Calculated properties

| compound | space group | system | theory | remark | result |
|---|---|---|---|---|---|
| PdBa2Se | R-3m, rhombohedral | - | SevenNet-l3i5 (machine-learned potential) | - | energy of formation -1.2 eV per atom |
| Pb3Zn2Pt6Sb | Pm, monoclinic | - | r2SCAN meta-GGA | - | mean distance from Sb to its 6 nearest neighbours 2.713 Å; mean distance from Pb to its 6 nearest neighbours 2.821 Å |
| Mn3CrV4 | P4/mmm, tetragonal | point defect W(Cr), 1 in every 4 substituted | SevenNet-l3i5 (machine-learned potential) | - | substitution energy 0.6 eV |
| TiMoCu | P4/nmm | (100) surface, 6.2 Å film | DFT-LDA | - | work function 4.0 eV |
| GaIn3PSb3 | R3m, rhombohedral | point defect Te(P), 1 in every 4 substituted | HSE06 hybrid DFT | doubtful: it includes the strain energy of another functional's geometry | substitution energy 0.1 eV |
| Sn2CuAuPd | P3m1, trigonal | (11-20)-oriented surface, 8.8 Å thick layer | AM05 | doubtful: it includes the strain energy of another functional's geometry | surface energy 0.9 J/m² |
| Al3NP2 | P63mc, hexagonal | point defect V(Al)^0 (next to 4 P), supercell size: 48 atoms | r2SCAN meta-GGA | - | mean outward shift of the defect site's first shell of neighbours -0.087 Å; largest shift of a host atom 0.256 Å |
| CoPt3 | R-3m | (11-20) surface, 6.8 Å film | SevenNet-0 (machine-learned potential) | - | surface energy 1.9 J/m² |